Computed values

According to HSE06+D3(BJ)//r²SCAN+rVV10, the Al_2 cluster on α-cristobalite SiO2(101) (2.4 OSiMe3/nm², 2.4 OH/nm²) (not reacted with the substrate) (remark: the same calculation in r2SCAN+rVV10 missed its lab check; may include a change of the surface itself; an atom lies within the surface; the flat form isn't level) has an energy of the heaped or upright form relative to the flat-lying form of -0.07 eV.
At the PBEsol on r²SCAN geometries level, the Fe_Co defect in CoSi2 [Fm-3m, #225] (element-rich limits at μ_i = μ_i(pure element) or where a vacancy formation energy reaches zero, other compounds neglected) (remark: not checked against measurements) shows a defect formation energy of dissolved Fe, Co-rich chemical potentials, bulk Fe reference of 0.62 eV and a defect formation energy of dissolved Fe, Si-rich chemical potentials, bulk Fe reference of -1.11 eV.